Simulation summary

Compound  Symmetry  Case  Functional  Work function [eV]
TaZrSi  -  (001) film, film thickness ~7 Å, plane indexed on the ordered lattice, Ti replacing the outermost Zr atoms  DFT (LDA)  4.19
NiFeTi$_{4}$  -  (110) film, thickness t ≈ 8 Å  WC  3.64
AgMgBa  Pnma  (001)-oriented surface, 9.0-Å-thick slab  r²SCAN+SOC  2.15
VTiS$_{3}$  P2$_{1}$/m  (010)-oriented surface, 9.7-Å-thick slab  DFT-PBEsol  4.95